First-principles data

Formula & System & Method & Remark & Result \\
\hline
HF(ads) on TiN(111) with oxygen termination (1 ML, next nitrogen sites) and an H:O ratio of 1:3 in the terminating layer, H being bound to O & coverage 1.08 per nm², intact & r2SCAN+rVV10 & not checked against measurements; an idealized termination & adsorption energy, negative when adsorption is favourable -0.68 eV \\
HCOOH* on m-HfO$_2$(001) fluorinated with 7.6 bridging F per nm² & coverage 0.95 per nm², intact & ωB97M-V//r2SCAN+rVV10 & not checked against measurements; one of several forms of this termination; the surface is metastable, as it has a lower form & adsorption energy, negative when adsorption is favourable -1.53 eV \\
N$_2$H$_4$ adsorption complex on OH-covered amorphous SiO$_2$, with 4.1 OH groups/nm² & coverage 0.69 per nm², intact & HSE06-D3//r2SCAN+rVV10 & the same calculation in r2SCAN+rVV10 missed its lab check; one small patch, and a learned potential made the glass; the surface is metastable, as it has a lower form & adsorption energy, negative when adsorption is favourable -1.10 eV \\
C2H2 adsorbed on Ru(0001), with a quarter layer of O in hcp hollows (2×2) & coverage 0.99 per nm², intact & RPBE & not checked against measurements & adsorption energy, negative when adsorption is favourable -1.87 eV \\
trimethyl(pyrrolidino)silane adsorbed on amorphous Al2O3 with 7.2 OH per nm² & coverage 0.90 per nm², intact & r2SCAN+rVV10 & not checked against measurements; one small patch, and a learned potential made the glass; the surface is metastable, as it has a lower form; a bond of the surface opens & adsorption energy, negative when adsorption is favourable -1.20 eV \\
MoO$_2$Cl$_2$* on NH-precovered Mo(110), 7.1 NH nm⁻² & 1.12 nm² cell & r2SCAN+rVV10//rev-vdW-DF2 & the same calculation in rev-vdW-DF2 missed its lab check on clean surfaces; the layer rearranges into a higher form than its reference, and a lower one may exist; an adsorbed state may be short-lived; it may split as it lands; the layer has a lower arrangement that the search missed; the search may have missed a lower arrangement of the layer & surface binding energy of the adsorbate, E$_b$ (negative if bound) -4.85 eV; change in adsorbate binding energy from the clean surface (positive = weakened, negative = strengthened) 0.72 eV \\
SiMe3(OEt) adsorbed on Si(100)-(2×1), with one H on each dimer atom & coverage 0.85 per nm², intact & r2SCAN+rVV10 in VASP & not checked against measurements & adsorption energy, negative when adsorption is favourable -0.41 eV \\
Al(CH3)2Cl adsorbed on Al-terminated θ-CuAl2(001) precovered with 15.7 Al per nm² & 1.46 nm² cell & RPBE//rev-vdW-DF2 & the same calculation in rev-vdW-DF2 missed its lab check on clean surfaces & surface binding energy of the adsorbate, E$_b$ (negative if bound) -0.31 eV; change in adsorbate binding energy from the clean surface (positive = weakened, negative = strengthened) 0.25 eV \\
SiMe3Cl adsorbed on bare bixbyite Y2O3(111) & coverage 0.52 per nm², intact & ωB97M-V//r2SCAN+rVV10 & not checked against measurements; at best metastable, as a reacted form is lower in r2SCAN+rVV10 & adsorption energy, negative when adsorption is favourable -1.17 eV \\
W(NtBu)2(NMe2)2 adsorbed on β-Si3N4(0001) with 6.0 F and 6.0 NH per nm² & coverage 0.67 per nm², intact & HSE06-D3//r2SCAN+rVV10 & not checked against measurements & adsorption energy, negative when adsorption is favourable -0.86 eV \\
H adatom on a bare rutile-TiO$_2$(110) slab & coverage 0.87 per nm² & HSE06-D3//r2SCAN+rVV10 & not checked against measurements; a self-trapped state could be lower; the gap nearly closes, so it's sensitive to the cell and method; depends on the slab's thickness & adsorption energy, negative when adsorption is favourable -2.39 eV; adsorption energy E$_{ads}$, with ½ E(H$_2$) as the adsorbate reference -0.13 eV \\
atomic H adsorbed on GaAs(110), with one OH on each top Ga and one H on each top As & coverage 0.74 per nm² & ωB97M-V//r2SCAN+rVV10 & not checked against measurements; the surface is metastable, as it has a lower form; at best metastable, as a reacted form is lower in r2SCAN+rVV10; a bond of the surface opens & adsorption energy, negative when adsorption is favourable -0.52 eV; adsorption energy E$_{ads}$, with ½ E(H$_2$) as the adsorbate reference 1.83 eV \\
Ta(NtBu)(NEt2)3 adsorbed on bare Ge(100), with buckled dimers (p(2×2)) & coverage 0.39 per nm², intact & HSE06-D3//r2SCAN+rVV10 & the same calculation in r2SCAN+rVV10 missed its lab check & adsorption energy, negative when adsorption is favourable -2.12 eV \\
Ta(NtBu)(NEt2)3 adsorbed on fluorinated monoclinic ZrO2(-111), with 18.0 F per nm² & coverage 0.56 per nm², intact & ωB97M-V//r2SCAN+rVV10 & not checked against measurements; the surface is metastable, as it has a lower form; a bond of the surface opens & adsorption energy, negative when adsorption is favourable -1.71 eV \\
atomic O adsorbed on hydroxylated hexagonal La2O3(0001), with 10.0 OH per nm² & coverage 0.83 per nm² & ωB97M-V//r2SCAN+rVV10 & not checked against measurements; one of several forms of this termination; the surface is metastable, as it has a lower form; a bond of the surface opens & adsorption energy, negative when adsorption is favourable -0.82 eV; adsorption energy E$_{ads}$, with ½ E(O$_2$) as the adsorbate reference 1.86 eV \\
SH adsorbed on the bare (111) facet of Cu & coverage 1.14 per nm², intact & RPBE & the same calculation in r2SCAN+rVV10 missed its lab check & adsorption energy, negative when adsorption is favourable -2.23 eV \\